When lone vanadium atom on a free-standing one-layer 1H-WSe2 membrane with a small pore of two neighbouring missing Se columns is calculated with HSE06+rVV10 on r2SCAN+rVV10 geometries (remark: the same calculation in r2SCAN+rVV10 missed its lab check), the binding energy at the most stable site, relative to the free atom (positive = bound) is 3.89 eV, the transition-state energy for penetration relative to the free atom is -2.70 eV, the energy at the most stable site relative to an adatom on the pristine sheet is -2.67 eV and the saddle-point energy for permeation through the sheet, relative to an adatom on the pristine sheet is -1.48 eV. When Se on O's site in bixbyite In2O3 (space group Ia-3) (net spin 0 μB at charge +4 and 1 μB at charge +3) is calculated with DD-r2SCAN (remark: it has rearranged away from the named sites; one charge is never the lowest (negative U); the host also self-traps holes; such values missed their lab check), the Eem for hole capture at q = +3 (vertical, if radiative) is 0.23 eV. We ran DFT-HSE06 on the B(Si)–Si(N) complex in beta-N4Si3 (charge +1, spin 1/2, on the N site with 3 Si at a mean 1.73 Å, about C1 symmetry, nucleus: Si with 1 N at 1.94 Å, 1 B at 2.17 Å and 2 Si at 2.21 Å, part of the defect and with the most spin) and found that its local spin population from Voronoi analysis is 0.347 electrons, its s-projected spin magnetization within the atom's PAW sphere is 0.032 electrons, its net p-electron spin within the atom's projector augmented-wave sphere is 0.179 electrons and its d-orbital spin population in the atom's PAW sphere is 0.005 electrons. When the gas-phase ligand exchange Ta((CH3)3CN)(N(CH3)2)3 + BCl3 → Ta((CH3)3CN)(N(CH3)2)2Cl + BCl2N(CH3)2 is calculated with transition-state theory with Eckart tunneling on PBE0-D3(BJ)//ωB97X-D3(BJ) (remark: not checked against measurements; in ωB97M-V at 300 °C it's limited by collisions, so only an upper bound; overstated, as the saddle lies below the reactants), the log10 of the high-pressure-limit rate constant (cm³ molecule⁻¹ s⁻¹) at 100 °C is -9.6, the log10 of the high-pressure-limit rate constant (cm³ molecule⁻¹ s⁻¹) at 200 °C is -9.6, the log10 of the high-pressure-limit rate constant (cm³ molecule⁻¹ s⁻¹) at 300 °C is -9.5 and the log10 of the high-pressure-limit rate constant (cm³ molecule⁻¹ s⁻¹) at 400 °C is -9.5. When a bilayer of BiTeI (Te-Bi-I from the bottom) on BiTeI (I-Bi-Te from the bottom) in AcB CaB stacking (anion positions in capital letters, lowest atomic plane first) is calculated with r2SCAN+rVV10 (remark: not checked against measurements), the valence-band maximum (VBM) at Γ vs. vacuum above the slab is -5.800 eV, the share of the VBM partial charge density in layer 1 from the bottom is 50 %, the share of the VBM partial charge density in layer 2 from the bottom is 50 %, the conduction band edge at Γ with respect to the vacuum level above the slab is -4.363 eV, the layer-projected weight of the conduction band minimum (CBM) on layer 1 from the bottom is 58 % and the layer-projected weight of the conduction band minimum (CBM) on layer 2 from the bottom is 42 %. We ran PBEsol on HSE06 geometries on Li on Ga's site next to interstitial H in beta-Ga2O3 (space group C2/m) (charge 0, spin 1/2, on the Ga site with 4 O at a mean 1.84 Å, about C1 symmetry, nucleus: Ga with 4 O at 1.82 to 1.86 Å, 3.3 Å from the atom with the most spin) (remark: the isotropic part lacks core polarization) and found that its A_iso(⁶⁹Ga) is -22.8 MHz and its dipolar hyperfine coupling T(⁶⁹Ga) (A∥ = A_iso + 2T) is 0.68 MHz. We ran transition-state theory on r2SCAN+rVV10 on the reaction F* + SiMe3* → SiMe3F (ligand's removal by a reducing agent's fragment; following SiMe3F → SiMe3* + F*; the grafted Si is bonded to one Ir of the surface) on bare Ir(111) (1.02 nm² cell) (remark: not checked against measurements) and found that its log₁₀ of the first-order rate constant for barrier crossing at 100 °C, in s⁻¹ is 5.4, its log₁₀ of the first-order rate constant for barrier crossing at 200 °C, in s⁻¹ is 7.0, its log₁₀ of the first-order rate constant for barrier crossing at 300 °C, in s⁻¹ is 8.0 and its log₁₀ of the first-order rate constant for barrier crossing at 400 °C, in s⁻¹ is 8.7. We ran LAK on r2SCAN geometries on an O atom (bonded to 3 Ga; 2.81 Å from the defect) at an O vacancy (charge +2; the missing O was bonded to 2 Ga and 1 Zn; nearest metals Ga at 2.3 Å, Zn at 2.4 Å, Ga at 2.6 Å, Ga at 3.5 Å and Ga at 3.6 Å) in non-crystalline In–Ga–Zn oxide with [In]:[Ga]:[Zn] = 1:4:1 (remark: such values missed their lab check; a learned potential made the glass) and found that its electric quadrupole coupling constant C_Q of the O-17 nucleus is 4.55 MHz. We ran PBE0-D3(BJ)//ωB97X-D3(BJ) on the gas-phase DEA channel Co(CF3)(CO)3 + e⁻ → Co(CF3)(CO)2⁻ + CO (remark: not checked against measurements; the double hybrid and the other functionals disagree; a ground state's spin is unsure) and found that its Eth (thermochemical, 0 K) is -0.88 eV. When the band of the rock of GeH3 bonded to Ge (2 modes per cell) at the reacting site after the step Ge2H6(g) → Ge2H5* + H* (at the two atoms of one dimer (bare Si and bare Si)) on otherwise H-covered Si(001)-2×1 (2.4 nm² cell) is calculated with r2SCAN+rVV10 (remark: not checked against measurements; the product may have lower forms), the IR intensity per cell with the field normal to the surface is 8.2 km/mol. We ran r2SCAN+rVV10 on the band of the C-H stretch of CH2 bonded to two Mo and N (the higher in wavenumber of 2 such; one mode per cell) at the reacting site after the step NMe2* → MeN=CH2* + H* (earlier: NMe2 is adsorbed alone) on Mo(110) with no preadsorbed species (supercell cross-section 1.1 nm²) (remark: not checked against measurements; the product may have lower forms) and found that its IR intensity per cell with the field normal to the surface is 0.2 km/mol. When N(O) in C-type O3Y2 (net spin moment: 1 μB for charge +2, 0 μB for charge +1) is calculated with DD-r2SCAN (remark: one charge is never the lowest (negative U); the spin is unsure; such values missed their lab check), the vertical emission energy for recombination of a conduction band electron with the defect in charge state +2 is 2.70 eV and the vertical electron photoionization energy of the defect in charge state +1 is 5.41 eV. When an isolated Sb adatom at the B-type step (triangular microfacet) on Au(111) is calculated with transition-state theory on r2SCAN+rVV10 (remark: this method missed its lab check on barriers), the rate constant k(25 °C) per path for descent of the step by hopping is 3.5 s⁻¹, the rate constant k(100 °C) per path for descent of the step by hopping is 870 s⁻¹, the rate constant k(250 °C) per path for descent of the step by hopping is 460000 s⁻¹ and the rate constant k(400 °C) per path for descent of the step by hopping is 1.5e+07 s⁻¹. We ran r2SCAN+rVV10 on the etch step *NiF + *F → NiF2(g) (the Ni is an adatom, and takes F from the terrace) on F-covered NiAl(110) (9.7 F/nm² on the terrace) (0.92 nm^2 surface supercell) (remark: not checked against measurements; includes a rearrangement of the surface; other bonds change too; the open-shell product is less sure) and found that its E_des(product) is 3.49 eV. When Al substituting for Cu at the Σ5 (210)[001] symmetric tilt grain boundary in fcc Cu (one Al atom per 0.14 nm² of boundary, pulled along its normal at 0 K with the lateral lattice held, 30-site bicrystal 3.6 Å across at its narrowest with boundaries 12 Å apart) is calculated with DFT-PBEsol (remark: not checked against measurements; usually a few % past an instability), the ideal tensile strength (maximum normal stress) is 20.1 GPa. When the Nb(Mo)–O(S) complex in 2H-MoS2 (space group P63/mmc, #194) (2H phase, experimental lattice parameters, -1 charge state, Cs symmetry) is calculated with DFT-PBEsol, the interatomic distance d_O–Mo from the defect O, averaged over 2 adjacent Mo atoms is 2.059 Å.